Crystal & Symmetry & System & Theory & Remark & Result \\
\hline
baddeleyite (zirconia) & - & Ca$_{Zr}$, charge -2, atom: Zr with 7 O at 1.96 to 2.32 Å, 3.9 Å from the defect & r²SCAN & - & ground-state partial charge on zirconium from Bader analysis 2.63 e; defect-induced change in the Bader charge on zirconium -0.03 e \\
cubic indium oxide & - & (Zr$_{In}$ + Va$_{In}$) complex, charge -2, on the In site with 6 O at 2.18 Å and the In site with 6 O at 2.13 to 2.23 Å, atom: Zr with 6 O at 1.98 to 2.26 Å, part of the defect & r²SCAN & - & ground-state partial charge on zirconium from Bader analysis 2.62 e \\
α-cristobalite SiO$_2$(101) surface with 4.9 single silanol groups per nm² & - & Zr atom (in C4H13N2OZr; bonded to 2 N and O, and to 2 O of the surface) of the adsorbed product of the step O-Zr(NMe2)3* + H2O → O-Zr(NMe2)2(OH)* + HNMe2 (earlier: Zr(NMe2)4 binds at O-H and loses NMe2 as HNMe2), coverage 0.61 per nm² & r²SCAN on r²SCAN+rVV10 geometries & the product may have lower forms & Bader effective charge of zirconium in the ground state 2.51 e; Bader charge on Zr in the core-hole state, including the charge of the hole 2.48 e; ΔN$_{Bader}$ of the adsorbate (core-hole state minus ground state, overestimates charge transfer) 0.28 \\
ordered Hf$_{0.5}$Zr$_{0.5}$O$_2$ & Pc & (H$_{i}$ + O$_{i}$) complex, polar orthorhombic phase, Hf and Zr in alternate (001) planes, charge +1, on the O site with 2 Zr at 2.04 to 2.16 Å and 1 Hf at 2.13 Å, atom: Zr with 8 O at 2.10 to 2.34 Å, 2.1 Å from the defect & r²SCAN & - & ground-state partial charge on zirconium from Bader analysis 2.66 e; defect-induced change in the Bader charge on zirconium -0.01 e \\
Cu & Fm-3m & Zr on Cu's site at the intrinsic stacking fault on (111) & r²SCAN & - & net atomic charge of Zr from Bader analysis, site nearest the fault plane 1.52 e; shortest interatomic distance from Zr at the site adjacent to the fault plane (closest site) 2.62 Å; zirconium Bader net charge away from the fault (bulk-like site) 1.51 e; shortest interatomic distance to Zr at a site far from the fault 2.618 Å; relaxation volume far from the fault 12.0 Å^3 \\
one Zr atom on free-standing graphene with a Stone-Wales defect & - & where it lands & r²SCAN+rVV10 & the atom heals the defect & net Bader charge of Zr 0.84 e; μ_Zr (Hirshfeld) 2.46 Bohr magnetons; spin moment of the whole cell (N↑ − N↓) 3.25 Bohr magnetons; r$_{min}$(Zr–C) 2.47 Å \\
alpha-alumina & - & (Zr$_{Al}$ + H$_{i}$) complex, charge 0, atom: Zr with 1 H at 1.73 Å and 6 O at 2.02 to 2.19 Å, part of the defect & r²SCAN & - & ground-state partial charge on zirconium from Bader analysis 2.46 e \\
orthorhombic Hf0.5Zr0.5O2 between W(001) electrodes with 6.0 more O per nm² & - & Zr atom (bonded to 6 O at 2.02 to 2.16 Å; 3.4 Å from the defect's centre; 3.0 Å into the orthorhombic Hf0.5Zr0.5O2 from the electrode's outer plane that the polarization points towards) at Cl on O's site (1.5 Å into the orthorhombic Hf0.5Zr0.5O2 from the electrode's outer plane that the polarization points towards) in a stack & r²SCAN & one small model of the interface; the stack has a lower, rebuilt form; includes a wider rearrangement of the stack & Bader atomic charge Q$_B$(Zr) in the electronic ground state 2.60 e; increase in electron population on the core-hole atom from states within about 1 eV of the Fermi energy 0.68 \\
Si(100)-(2×1) with every dimer capped by one NH$_2$ and one H, the NH$_2$ groups aligned on one side of the row & - & Zr atom (bonded to 4 Cl, and to 2 N of the surface) of intact adsorbed ZrCl4, coverage 0.85 per nm² & r²SCAN on r²SCAN+rVV10 geometries & less sure, as electrons probably drifted into a level that the hole pulls down & Bader charge on Zr in the core-hole state, including the charge of the hole 2.32 e; ΔN$_{Bader}$ of the adsorbate (core-hole state minus ground state, overestimates charge transfer) 0.32 \\
one Zr atom on suspended single-layer 1H-MoS$_2$ with a vacancy cluster of one Mo plus its six nearest-neighbour S atoms & - & where it lands & r²SCAN+rVV10 & - & net Bader charge of Zr 1.57 e; μ_Zr (Hirshfeld) 0.10 Bohr magnetons; spin moment of the whole cell (N↑ − N↓) 2 Bohr magnetons; r$_{min}$(Zr–S) 2.66 Å; r$_{min}$(Zr–Mo) 3.03 Å \\
Mo(110)-(2×1) with 0.5 ML of O in threefold hollow sites & - & Zr atom (bonded to 3 N and 5 C, and to 2 O of the surface) of intact adsorbed ZrCp(NMe2)3, coverage 0.89 per nm² & r²SCAN on r²SCAN+rVV10 geometries & at best metastable, as a reacted form is lower & Bader effective charge of zirconium in the ground state 2.33 e; Bader charge on Zr in the core-hole state, including the charge of the hole 2.06 e; ΔN$_{Bader}$ of the adsorbate (core-hole state minus ground state, overestimates charge transfer) 0.96 \\